Al₂InGaO₆ in R3 by LDA => mean electron effective mass 0.33 electron masses